According to rSCAN, Zr₂SnGeO₈ (space group #10) (remark: doubtful: it includes the strain energy of another functional's geometry) has an energy of mixing from Sn3GeO8 and Zr3GeO8 in the P2/m structure of 9.884 meV/atom.